First-principles data

Q: What does LAK on r2SCAN geometries give for an O atom (bonded to 2 In, 1 Ga and 1 Zn at 1.84 to 2.38 Å) in a-InGaZnO4 (low density, 5.53 g/cc) (defect-free, quenched sample 7) (remark: such values missed their lab check; a learned potential made the glass)?
A: The oxygen-17 quadrupolar coupling C_Q is -2.51 MHz.